{"formula": "LaAgZn2", "sg": "Fm-3m", "xc": "r2SCAN meta-GGA", "absorption of a small sphere in water (400 to 700 nm) [μm²/μm³]": 21, "absorption of a small sphere in water (700 to 1350 nm) [μm²/μm³]": 4.8}